According to rev-vdW-DF2, the elementary step CCOH* + * → CCO* + H* on Ir(211) (remark: not checked against measurements) has a reaction energy E_rxn, non-interacting separate adsorbates of -0.12 eV.
At the HSE06 + Boltzmann transport with a constant mean free path level, AlNaSi in P4/nmm, #129 (r2SCAN-relaxed structure) (remark: the same calculation in r2SCAN missed its lab check; so anisotropic that a polycrystal's value can lie far from the mean) shows an effective carrier density derived from the magnitude of the averaged Hall coefficient at 295 K of 0.0314 ×10²² cm⁻³ and a Hall mobility at 295 K divided by the mean free path in nm of 19.5 cm²/Vs.
According to transition-state theory on PBE0-D3(BJ) on r2SCAN+rVV10 geometries, one Ne atom in amorphous-phase AlN (remark: not checked against measurements; a learned potential made the glass; uncertain by an order of magnitude or more; a real film may be far more permeable) has a 5-cell median of log₁₀ permeability at 25 °C in the dilute limit, with permeability in mol·m/(m²·s·Pa) of -84.4, a 5-cell median of log₁₀ permeability at 200 °C in the dilute limit, with permeability in mol·m/(m²·s·Pa) of -58.5 and a 5-cell median of log₁₀ permeability at 400 °C in the dilute limit, with permeability in mol·m/(m²·s·Pa) of -45.3.
According to PBEsol ΔSCF on r2SCAN+rVV10 geometries, a surface Si atom (bonded to 2 O and C; 1.8 Å below the adsorbate-free surface's top heavy atom) beside reacted atomic H (turned into CH4 (with CH3 from the slab, with no bond to the surface)) on CH₃-terminated amorphous SiO₂ (4.1 Si-CH₃ nm⁻²) (surface coverage 0.69 nm⁻²) (remark: its lab check passed, but had no case like this; one small patch, and a learned potential made the glass; other products may be lower) has a Si 2p3/2 core ionization energy (relative to the vacuum level of the surface with no adsorbate, calibrated using one experimental peak) of 106.76 eV and a ΔEB(Si 2p3/2) relative to the substrate line of -1.07 eV.
At the unimolecular rate theory on PBE0-D3(BJ) level, gaseous RuI3 (10 Pa in N₂ carrier gas at 100 Pa) (remark: the same calculation in ωB97M-V missed its lab check on main-group rates; spin-orbit coupling is treated only roughly) shows an upper bound on the total one-step unimolecular decomposition rate constant, as log10(k/s⁻¹), at 100 °C of -9.9, an upper bound on the total one-step unimolecular decomposition rate constant, as log10(k/s⁻¹), at 200 °C of -5.5, an upper bound on the total one-step unimolecular decomposition rate constant, as log10(k/s⁻¹), at 300 °C of -2.7, an upper bound on the total one-step unimolecular decomposition rate constant, as log10(k/s⁻¹), at 400 °C of -0.8 and a temperature at which the upper bound on the total single-step unimolecular decomposition rate constant reaches 0.01 s⁻¹ of 335 °C.
According to RPBE//rev-vdW-DF2, CH2CO adsorbed on Ru(10-11) (remark: the same calculation in rev-vdW-DF2 missed its lab check) has a surface binding energy of the adsorbate, Eb (negative if bound) of -1.50 eV and a formation energy relative to CH₄(g), H₂O(g) and H₂(g) of 2.45 eV.
According to ωB97M-V//r2SCAN+rVV10, SiH(NMe2)3 adsorbed on β-Si3N4(0001) with 6.0 NH2 and 6.0 NH per nm² (intact molecule, surface coverage 0.67 nm^-2) (remark: not checked against measurements) has an adsorption energy, negative when adsorption is favourable of -0.75 eV.
According to r2SCAN, a Ga atom (neighbours O at 1.92, 1.94 and 1.96 Å; nearest metal Zn at 3.09 Å; 1.81 Å from the defect) with the most spin in its sphere at an O vacancy holding one H (charge 0; as H on metal; the missing O was bonded to 2 Ga and 1 Zn; nearest metals Ga at 1.8 Å, Ga at 2.0 Å, Zn at 2.3 Å, In at 3.4 Å and In at 3.9 Å) in InGaZnO₄ in a low-density amorphous state at 5.24 g/cm³ (remark: a learned potential made the glass; it may ionize in a larger cell; this form is never the stable one in HSE06) has a s contribution to the local spin moment in the PAW sphere of 0.200 electrons, a l = 1 projected spin population in the atom's PAW augmentation sphere of 0.110 electrons and a nd↑ − nd↓ in the atom's PAW sphere of -0.003 electrons.
At the HSE06 level, charge-compensated La/Sc co-doped polar orthorhombic HfO₂ (Pca2_1) with La on 3.12% and Sc on 3.12% of cation sites and vacancies on 1.56% of O sites (zero stress, single Hf₃₀LaScO₆₃ SQS, single domain, axis 1 ∥ long axis, axis 3 ∥ P (fluorite reference)) (remark: not checked against measurements) shows an elastic modulus C44 of 94 GPa, an elastic modulus C55 of 83 GPa and an elastic modulus C66 of 121 GPa.
At the rev-vdW-DF2 level, Mo(cyclo[CCHCHCHCHCH])/Mo(111) shows a net atoms-in-molecules (AIM) charge of the adsorbate of -1.03 e, a ΔΦ upon adsorption (1 adsorbate per 1.2 nm²) of -0.30 eV and an ω_max of the adsorbate (harmonic) of 3067 cm⁻¹.
According to r2SCAN+rVV10, free-standing TiO₂(001) (α-PbO₂-type parent phase, Pbcn, No. 60, thickness of 7 cation layers) (bare slab, Miller indices for a 4.5 × 5.5 × 4.9 Å cell) (remark: not checked against measurements) has an effective CN in cation plane 1, numbered from the surface inward and averaged over both faces of 4.3, an effective CN in cation plane 2, numbered from the surface inward and averaged over both faces of 5.6, an effective CN in cation plane 3, numbered from the surface inward and averaged over both faces of 5.5 and an effective CN in cation plane 4, numbered from the surface inward and averaged over both faces of 5.6.
At the r2SCAN level, the N_O defect in a-In-Ga-Zn-O with a cation ratio of In:Ga:Zn = 2:3:1 (O site, original bond lengths 1.87 Å (Ga), 2.12 Å (In), 2.14 Å (In), Fermi energy at the CBM, relative to ½N₂ and ½O₂) (remark: a learned potential made the glass; not checked against measurements, and a related check on crystals missed; one site in one model) shows an E_f (q = +1) of 5.04 eV and an E_f (q = -1) of 4.07 eV.
According to ωB97M-V//PBE0-D3(BJ) in PySCF, the gas-phase reaction Al(EtCp)(CH3)2 → Al(cyclo[C(CH2CH2)CHCHCHCH])(CH3) + CH4 (remark: this method missed its lab check on main-group barriers) has an enthalpy of activation at 298 K for a single step of 212.4 kJ mol⁻¹.
At the ωB97M-V/SMD//B3LYP-D4 level, the second transition state in the aqueous cleavage of the Si-Si bond of SiH2(SiH3)-SiH3 (a cluster model of silicon) by H2F3⁻ (3 further explicit waters, etchant at 1 mol/L, associative path; at this point: Si-Si breaks and 2 H transfers) shows a WBI(Si–Si_leaving) of 0.13, an IAO-derived charge of the silicon center of 0.86 e and a leaving Si atom charge (IAO) of -0.10 e.
According to r2SCAN, an O atom (bonded to 2 In and 1 Zn; to 3 In and 1 Zn without the defect; 2.57 Å from the defect) at an O vacancy holding one H (charge -1; as H on metal; the missing O was bonded to 2 In and 1 Ga; nearest metals Ga at 1.9 Å, In at 2.2 Å, In at 2.5 Å, In at 3.5 Å and In at 3.7 Å) in amorphous In-Ga-Zn oxide (In:Ga:Zn = 3:1:1) (remark: such values missed their lab check; a learned potential made the glass; it may ionize in a larger cell; metals trap two of the electrons, and in HSE06 such forms are almost never as stable as charge +1) has a C_Q (e²qQ/h) of ¹⁷O of 2.55 MHz and an asymmetry ηQ of the quadrupole coupling tensor of 0.29.
At the r2SCAN+rVV10 level, multilayer MoS₂ with 4 layers ordered AbA, BcB, AbA, BaB from the bottom up (stacking sequence read from the bottom up, capital letters denote anions) (remark: not checked against measurements) shows a VBM at Γ relative to the vacuum level above of -5.515 eV, a contribution of layer 1 from the bottom to the valence band maximum of 12 %, a contribution of layer 2 from the bottom to the valence band maximum of 48 %, a contribution of layer 3 from the bottom to the valence band maximum of 34 %, a contribution of layer 4 from the bottom to the valence band maximum of 6 % and an E_CBM at K w.r.t. the vacuum above the top surface of -4.387 eV.
At the rev-vdW-DF2 level, an adlayer of CH3C on W(110) (1.14 nm² cell) shows an electron work function at a surface coverage of 7.0 nm⁻² of 3.92 eV, a Bader net charge per adsorbed species (mean) at 7.0/nm² of -0.93 e, an electron work function at a surface coverage of 8.8 nm⁻² of 3.98 eV, a Bader net charge per adsorbed species (mean) at 8.8/nm² of -0.89 e, an electron work function at a surface coverage of 9.7 nm⁻² of 3.91 eV and a Bader net charge per adsorbed species (mean) at 9.7/nm² of -0.88 e.
At the PBEsol on r2SCAN+rVV10 geometries level, anatase TiO2 with 1 La for Ti and 1 Sb for Ti in 8 formula units (lowest arrangement found, stress-free, space group P1, the ideal anatase cell's axes a ≤ b) (remark: not checked against measurements) shows an average titanium Born charge along a of 5.85 e, a mean Born charge of titanium in the b direction of 5.80 e, an average c-axis Born charge of titanium of 5.05 e, an average lanthanum Born charge along a of 4.19 e, a mean Born charge of lanthanum in the b direction of 4.13 e and an average c-axis Born charge of lanthanum of 4.98 e.
According to r2SCAN+rVV10, N2O adsorbed on bare RuAl(110) (coverage 1.00 per nm², intact) (remark: this method missed its lab check; at best metastable, as a reacted form is lower in r2SCAN+rVV10) has an adsorption energy, negative when adsorption is favourable of -1.18 eV.
At the HSE06-D3//r2SCAN+rVV10 level, atomic N adsorbed on chlorinated monoclinic HfO2(-111), with 2.3 terminal Cl and 6.9 bridging Cl per nm² (coverage 0.76 per nm², reacted: NCl (with Cl from the surface, on Hf)) (remark: not checked against measurements; other products may be lower) shows a reactive chemisorption energy, gas-phase reference (negative = exothermic) of -1.71 eV.
According to r2SCAN, monoclinic (P21/c) Hf0.5Zr0.5O2 with Ca on 3.12% of the cation sites and compensating vacancies on 1.56% of the O sites (clamped to the polar phase's (001) plane at -2% biaxial strain, in its own lowest orientation, one quasi-random Zr16Hf15CaO63 cell) (remark: not checked against measurements) has an energy above the polar Pca2_1 film of -35.9 meV per formula unit.
At the rev-vdW-DF2 level, the Sc(CH₃CH(CH₂)CH₃)I2 adsorbate on the (Al,Sc)-terminated Al₃Sc(111) slab shows a maximum C–C bond distance in the adsorbate of 1.54 angstrom, an internal Sc-H bond length of the adsorbate of 2.20 angstrom and a r_max(Sc–I), adsorbate-internal bonds of 2.93 angstrom.
At the harmonic transition-state theory on r2SCAN+rVV10//rev-vdW-DF2 level, H elimination from cyclo[CH₂CH₂CH₂CH₂CH]* to give cyclo[CH₂CH₂CH₂CHCH]* + H* on the Si-terminated (112) face of tetragonal MoSi₂ (remark: the same calculation in rev-vdW-DF2 missed its lab check on barriers; the barrier may be too low, as DFT didn't follow the whole path) shows a log10 of the forward rate constant in s⁻¹ at 200 °C of -4.2, a log10 of the forward rate constant in s⁻¹ at 300 °C of -1.2, a log10 of the forward rate constant in s⁻¹ at 400 °C of 0.9 and a log10 of the reverse reaction rate per site in s⁻¹ at unit coverages and 300 °C of -0.4.
At the RPBE//r2SCAN+rVV10 level, the ligand transfer F* + SiCl4 → Cl* + SiFCl3, which hands Cl to a top Zr atom (originally bonded to 5 F and 3 O) on m-ZrO₂(1̄11) fluorinated to 18.0 F per nm² (surface unit cell of 1.33 nm²) (remark: r2SCAN+rVV10 missed its lab check on barriers; a higher saddle may lie on the way; the starting site has a lower form; the surface is metastable, as it has a lower form; this method's largest rise lies between other states) shows an activation energy Ea, referenced to the adsorbed state of 1.97 eV, an ETS − E_separated reactants of 2.29 eV and an activation energy of the reverse reaction, measured from the adsorbed products of 0.67 eV.
At the PBE0-D3(BJ)/SMD//B3LYP-D4 with no outer waters level, the aqueous conversion of [Mn(C2H4NO2)(H2O)4]⁺ (octahedral, sextet, ligand bound by 1 amine N and 1 carboxyl O) to [Mn(C2H4NO2)(H2O)5]⁺ (capped trigonal prismatic, sextet, ligand bound by 1 amine N and 1 carboxyl O) (balanced by liquid water; ligand, in any protonation state: glycinate) (remark: not checked against measurements) shows a Gibbs energy change under standard-state conditions at 25 °C of 22.6 kJ mol⁻¹.
According to PBEsol + Boltzmann transport with a constant mean free path, Ti₄P₃ in I4̄3d, #220 (r2SCAN-relaxed structure) (remark: the same calculation in r2SCAN missed its lab check) has an effective carrier density derived from the magnitude of the averaged Hall coefficient at 295 K of 1.83 ×10²² cm⁻³ and a Hall mobility at 295 K divided by the mean free path in nm of 2.08 cm²/Vs.
At the transition-state theory on ωB97M-V//r2SCAN+rVV10 level, the etch step (*Si)SiH(OH)2 → *SiH + Si(OH)2(g) (Si(OH)2 leaving) on Si(111), with one H on each top Si atom (1.15 nm² cell) (remark: r2SCAN+rVV10 missed its lab check on barriers) shows a log10 of the barrier-crossing rate constant in s⁻¹ at 25 °C of -24.2, a log10 of the barrier-crossing rate constant in s⁻¹ at 250 °C of -8.3 and a log10 of the barrier-crossing rate constant in s⁻¹ at 600 °C of 0.2.
At the r2SCAN+rVV10 level, the reaction Zr-O + H2O → Zr-OH + H-O of one molecule with one Zr-O bond in amorphous-phase ZrSiO₄ (before reaction, with the molecule by one 2.07 Å bond chosen for a low TS, which joins the attacked Zr (5 O neighbours) and the leaving O (3 Zr neighbours, at 99° and 155° to the bond)) (remark: a learned potential made the glass; other bonds change too) shows an interatomic distance from the attacked Zr center to the leaving-group O of 2.07 angstrom, a separation between the Zr under attack and the incoming molecule's O of 2.54 angstrom, a r(O_mol···H_transferred) of 0.99 angstrom and an O···H distance (leaving atom to transferred atom) of 2.57 angstrom.
At the DD-r2SCAN level, B on C's site in 4H-SiC in P63mc (on the quasi-cubic site of C, net spin 2 μB at charge +1 and 1 μB at charge 0) (remark: such values missed their lab check) shows an energy released on relaxing charge state +1 from the equilibrium geometry of charge state 0 to its own of 0.29 eV, a SHR in charge state +1, from the geometry of charge state 0 of 4.3, an effective vibrational energy ħΩ of the charge +1 state along the +1/0 configuration coordinate of 54 meV, an energy released on relaxing charge state 0 from the equilibrium geometry of charge state +1 to its own of 0.38 eV, a SHR in charge state 0, from the geometry of charge state +1 of 5.2 and an effective vibrational energy ħΩ of the charge 0 state along the +1/0 configuration coordinate of 65 meV.
According to HSE06, Ca replacing Al in sapphire (aluminum oxide) (spin state with total moment 1 μB for defect charge 0 and 0 μB for defect charge -1) (remark: from an extrapolated curve; such values missed their lab check) has an energy released on relaxing charge state 0 from the equilibrium geometry of charge state -1 to its own of 1.12 eV and a SHR in charge state 0, from the geometry of charge state -1 of 17.
At the binary-encounter-Bethe (BEB) theory on Hartree-Fock orbitals with an ωB97M-V threshold level, gaseous TeH(NEtMe) (name: (ethylmethylamido)hydridotellurium) (remark: not checked against measurements) shows a 70 eV total electron ionisation (EI) cross-section of 15.6 Å², a 100 eV total electron ionisation (EI) cross-section of 14.9 Å², a 200 eV total electron ionisation (EI) cross-section of 11.5 Å², a 500 eV total electron ionisation (EI) cross-section of 6.60 Å² and a 1000 eV total electron ionisation (EI) cross-section of 3.97 Å².
At the ωB97M-V//r2SCAN+rVV10 level, the reaction O-H* + MoOCl4 → O-MoOCl3* + HCl on amorphous Ta₂O₅ with 4.7 OH/nm² (1.27 nm² surface unit cell) (remark: r2SCAN+rVV10 missed its lab check on barriers; a lower path may exist; a proton moves first, over the path's highest saddle; includes a surface proton's move; one patch of a glass that a learned potential made; other bonds change too; the slab has a lower form) shows an activation energy Ea referenced to the adsorbed state of 0.33 eV.